Computed values

## Sb2 Sc2 Se3 Te3 (No. 8)
r2SCAN+D3(BJ) results
volume: 28 Å^3/atom

## Mn3Al3Si2Ge (Fmm2)
r2SCAN meta-GGA results
E_form: -0.2 eV per atom

## Li1 Se2 Zr1 (No. 164)
r2SCAN meta-GGA results
N(E) within ~0.2 eV of EF: 0.406 states/eV per atom
mean carrier speed at the Fermi energy: 5.165 10⁵ m/s

## Cd3Se2Te (Imm2), (100) surface, 13.2 Å film
r2SCAN+SOC results
ionization potential: 5.7 eV

## Cd4 Se5 Zn1 (No. 82)
Stillinger-Weber (force field) results
Voigt–Reuss–Hill shear modulus: 31.25 GPa
isotropic Young's modulus in the Voigt–Reuss–Hill (VRH) scheme: 79.13 GPa
C11: 94.28 GPa
C12: 35.77 GPa
C13: 39.28 GPa
C33: 89.96 GPa

## Al1 N5 Sc2 Y2 (No. 12), (100)-oriented surface, d_slab = 14.1 Å
PET-OMAD-S (machine-learned potential) results
surface energy per unit area: 2.7 J m-2

## Au2 Ge2 Sc1 Y1 (No. 156), Ni-for-Au substitution (7-fold site), 1 out of 8
DFT (PBEsol) results
N(E) within ~0.4 eV of EF: 0.201 states/eV per atom

## L12 AuCu3, Cr-for-Au substitution, 1 out of 8
r2SCAN meta-GGA results
remark: doubtful
total spin moment ms of the cell: 3.646 Bohr magnetons

## Hf3 Se1 (No. 63)
HSE06 hybrid DFT results
computed VBM–CBM gap: 0.0 eV

## Hg1 Mg2 Te4 Zn1 (No. 156), (11-20)-oriented surface, d_slab = 4.5 Å
SG4 results
EA: 3.2 eV

## Co5 Cu2 (No. 156)
DFT (PBEsol) results
lattice parameter a: 2.464 angstrom
c: 28.37 angstrom

## Ni1 Ru4 V3 (No. 139)
SevenNet-l3i5 (machine-learned potential) results
B0: 240 GPa